First-principles data

crystal & system & functional & remark & log10 θ$_{mol}$,eq (fractional, non-reactive) at 250 °C \\
\hline
clean (0001) surface of ruthenium & triisobutylaluminium adsorbed on a full inhibitor layer of butanethiol (bound by BuSH → C4H9S* + ½ H2; 5.7 per nm²), less one molecule per cell,, A = 1.57 nm², P = 10 Pa & transition-state theory on rev-vdW-DF2//r2SCAN+rVV10 & not checked against measurements; with estimated vibrations & -9.6 \\
clean, unfunctionalized surface of amorphous HfO$_2$ & tetrakis(dimethylamido)hafnium adsorbed on a full inhibitor layer of (dimethylamino)trimethylsilane (bound by SiMe3(NMe2) → SiC3H9* + C2H6N*; 0.8 per nm²), A = 1.19 nm², P = 10 Pa & transition-state theory on ωB97M-V//r2SCAN+rVV10 & not checked against measurements; one patch of a glass that a learned potential made; with estimated vibrations & -0.2 \\
bare Cu(111) & bis(ethylcyclopentadienyl)ruthenium adsorbed on a full inhibitor layer of butyltrihydroxysilane (bound by Si(nBu)(OH)3 → SiC4H11O3* + ½ H2; 5.4 per nm²), less one molecule per cell,, 1.48 nm² cell, gas at 10 Pa & transition-state theory on optB88-vdW//r2SCAN+rVV10 & not checked against measurements; the reference layer relaxed to a lower form; with estimated vibrations & -7.8 \\
TiN(100) (clean surface) & tricarbonyl(trimethylenemethane)ruthenium adsorbed on a full inhibitor layer of CF3C2H4SH (bound by CF3C2H4SH → C3H4SF3* + ½ H2; 5.6 per nm²), A = 1.78 nm², P = 10 Pa & transition-state theory on rev-vdW-DF2//r2SCAN+rVV10 & not checked against measurements; with estimated vibrations & -12.3 \\
bare cubic TaN(100), distorted & MoOCl4 adsorbed, 1.54 nm² cell, gas at 10 Pa & transition-state theory on optB88-vdW//r2SCAN+rVV10 & not checked against measurements; a bond of the adsorbed molecule is much longer than in the gas; a structure isn't fully relaxed; its electronic state is in doubt; the ideal slab's distortion is peculiar to this cell & 0.0 \\
native oxide of tungsten, modeled as amorphous WO$_3$ with 4.1 OH per nm² & H2 adsorbed on a full inhibitor layer of 3-hexyne (bound by hexyne + H* → C6H11*; 2.7 per nm²), A = 1.46 nm², P = 10 Pa & transition-state theory on r2SCAN+rVV10 & this method missed its lab check on layers' densities and losses; one patch of a glass that a learned potential made & -8.5 \\
Mo(110), with half a layer of O in threefold hollows (2×1) & HfCl4 adsorbed on a full inhibitor layer of butanethiol (bound by BuSH → C4H9S* + ½ H2; 5.0 per nm²), 1.82 nm² cell, gas at 10 Pa & transition-state theory on optB88-vdW//r2SCAN+rVV10 & not checked against measurements; with estimated vibrations & -7.3 \\
clean, unfunctionalized surface of amorphous Al$_2$O$_3$ & (1-ethyl-1,4-cyclohexadiene)(ethylbenzene)ruthenium adsorbed, A = 1.11 nm², P = 10 Pa & transition-state theory on r2SCAN+rVV10 & crowded by its periodic images; includes a rearrangement of the surface; one patch of a glass that a learned potential made & 0.0 \\